Formula, System, Theory, Remark, Binding energy (positive if bound) relative to interstitial H 5.1 Å into the amorphous SiO2 (Fermi level at mid-gap of monolayer MoS2) [eV], Binding energy (positive if bound) relative to interstitial H 5.1 Å into the amorphous SiO2 (Fermi level at the CBM of monolayer MoS2) [eV]
O dangling bond (backed by one Si) with added H near the interface of amorphous SiO2 on monolayer MoS2, "in the amorphous SiO2, 0.5 Å away from interface 1", HSE06+D3(BJ), one site in one model; a lower structure may be missing; this method missed its lab check, 3.48, 3.02